{"formula": "Sr2Zn3InGe4", "sg": "P-4m2", "xc": "DFT-HSE06", "DOS within ~0.4 eV of EF [states/eV per atom]": 0.160}
{"formula": "B20 RuGe", "sg": "P213", "case": "Mn substituting for Ru, 1 in 16", "xc": "r2SCAN+rVV10", "calculated electronic gap between occupied and empty levels [eV]": 0.000}
{"formula": "HfSnGe2O8", "sg": "C2/m", "xc": "DFT-HSE06", "a-axis lattice constant [Å]": 9.224, "lattice parameter b [Å]": 6.083, "lattice parameter c [Å]": 4.611}
{"formula": "Zr2Sn", "sg": "I4/mcm", "xc": "HISS", "DOS within ~0.2 eV of EF [states/eV per atom]": 0.271}